Simulation summary

Within HSE, Fe2Pt3Ni [P4/mmm, no. 123] is found to have a density of states within about 0.4 eV of the Fermi energy of 0.430 states/eV per atom, an electron spin polarization in an energy window around E_F of -50.51 % and a maximum site-projected spin moment of 3.492 μB.
Within GGA-PBEsol, Mg4Ru2CuAg [P4/mmm] (1 + 1 superlattice) is found to have a density of states within about 0.4 eV of the Fermi energy of 0.489 states/eV per atom, a shear modulus (VRH average) of 56.90 GPa, a VRH Young's modulus of 144.7 GPa, a second-order elastic constant C11 of 174.8 GPa, a second-order elastic constant C12 of 59.15 GPa and a second-order elastic constant C13 of 84.38 GPa.
Within GGA-PBEsol, MnFeNi4GaSi [P4mm] (2 + 2 superlattice) is found to have a total magnetic moment per atom of 0.87 μB per atom.
NbS [P-6m2, no. 187] was studied in r²SCAN, where its formation energy from the elements equals -1.08 eV atom⁻¹.